DFT results

[DFT-r2SCAN] (010) Ca2Cd3Sn6 surface (space group Cmcm): surface energy = 0.46 J m⁻²
[diffusion Monte Carlo on cohesion (with LDA's fixed nodes)] Ca2BN2Cl (space group Pnma): E_coh (DMC) = 5.20 eV/atom
[DFT-r2SCAN] Ca2PF (space group P2/m): mean atomic volume = 24.8 Å3/atom
[DFT-r2SCAN] (110) L10 MnAl surface: electron work function = 4.55 eV